## zinc-blende BN, iron-on-boron substitution (Fe_B), charge state -1, 4 unpaired electrons
DFT (r2SCAN) results
distance of the iron atom from its nominal lattice position: 0.00 Å